First-principles data

With r2SCAN meta-GGA, we obtain for Mo3Nb2Ti (space group Cmm2) an average DOS within approximately ±0.2 eV of the Fermi level of 0.966 states/eV per atom.
Calculations on a N-for-O substitution (N(O)) (next to 2 Cd, 1 Mg and 1 Zn) in Zn2CdMgO4 (space group Pm) (6.25% N doping) with WC yield a calculated maximum bandgap in the neighbourhood of the Fermi energy of 0.358 eV and a calculated gap between the highest occupied and lowest unoccupied levels of 0.358 eV.
With HSE06 hybrid DFT, we obtain for a (010) slab of cotunnite HfO2 (space group Pnma) (4.9 Å thick film) a VBM depth below vacuum of 8.54 eV.
With HSE06 hybrid DFT, we obtain for a (110) slab of AlMoTi2 (space group P4/mmm) (9.1 Å thick film) a calculated VBM–CBM gap of 0.00 eV.
With r2SCAN+D3(BJ), we obtain for In2AlGa5Te4S4 (space group Cm) (remark: doubtful: the gap is so narrow that the bands may be inverted) an electron band mass of 0.24 m_e.
With DFT-LDA, we obtain for the (001) surface of La3GeS2 (space group Immm) (12.5 Å film) an average DOS within approximately ±0.2 eV of the Fermi level of 0.373 states/eV per atom.
With DFT (PBEsol), we obtain for a (100) slab of SrB2C2 (space group P4/mbm) (5.4 Å thick film) a surface energy σ of 2.16 J m-2.
Calculations on CdAg2SiS3Te (space group Cm) with DFT (PBEsol) yield a hole effective mass mh* harmonically averaged over directions of 0.686 m_e, a Voigt–Reuss–Hill shear modulus of 16.83 GPa, a polycrystalline Young's modulus (Hill) of 45.79 GPa, a Hill-averaged Poisson ratio of 0.360 and a polycrystalline longitudinal elastic wave velocity vl of 3.868 km/s.
With MEAM (force field), we obtain for a (001) slab of Ni4Pt5 (space group C2/m) (15.1 Å thick film) a surface energy σ of 1.84 J m-2.
Calculations on a neutral Te vacancy (V(Te)) (site 1 of 3) in BiSn4Te5 (space group R-3m) (cell size N_atoms = 30) with r2SCAN meta-GGA yield an average DOS within approximately ±0.4 eV of the Fermi level of 0.260 states/eV per atom.
With mTASK, we obtain for a 2D sheet of Sn2HfSe6 (space group P-31m) (2-layer) an electron affinity of 5.23 eV.
Calculations on a Ge-for-In substitution (Ge(In)) in In2Mg2Ca2Ba (space group R-3m) (1 in every 8 substituted) with SevenNet-0 (machine-learned potential) yield a ΔE_sub of -0.43 eV.
Calculations on ZnHg4Cd3Te8 (space group Pm) with DFT (PBEsol) yield a calculated gap between the highest occupied and lowest unoccupied levels of 0.000 eV.
With DFT (PBEsol), we obtain for the (0001) surface of NbIr3 (space group P63/mmc) (8.9 Å film) an average DOS within approximately ±0.2 eV of the Fermi level of 0.778 states/eV per atom.
With r2SCAN meta-GGA, we obtain for a (11-20) slab of Au2Sr2PAs (space group P-6m2) (11.0 Å thick film) a mean nearest-neighbour distance of 2.697 Å, a distance between the top and bottom atomic planes of the slab of 9.472 Å and a shortest interatomic distance of 2.410 Å.
With HSE03, we obtain for a (001) slab of InHBr (space group C2/m) (8.9 Å thick film) (remark: doubtful: it includes the strain energy of another functional's geometry) a surface energy σ of 0.05 J m-2.